{"compound": "Tl2Te5", "space_group": "I4/m", "method": "PET-OMAD-S (machine-learned potential)", "volume per atom [Å^3/atom]": 34}